Q: What does r2SCAN+rVV10 give for Nb2CS MAX phase?
A: The enthalpy of formation is -0.97 eV per atom.

Q: What does r2SCAN give for BiSc2O2 (I4/mmm, no. 139)?
A: The enthalpy of formation is -2.78 eV per atom.